Calculated properties

We ran r2SCAN on HSE06 geometries on a manganese atom occupying a silicon lattice site (Mn_Si) in 4H-SiC (4H polytype, charge +1, spin 1, on the hexagonal site of Si, about C3v symmetry, nucleus: Si with 4 C at 1.87 to 1.90 Å, 3.11 Å from the atom with the most spin, mean of 3 alike) (remark: may be spin-contaminated) and found that its Voronoi spin population of the atom is 0.010 electrons.
We ran r2SCAN on HSE06 geometries on the tantalum interstitial (Taᵢ) in beta-Si₃N₄ (charge 0, spin 1/2, about S6 symmetry, nucleus: Si with 4 N at 1.72 to 1.74 Å, 4.55 Å from the atom with the most spin, mean of 6 alike) and found that its Voronoi spin population of the atom is 0.000 electrons.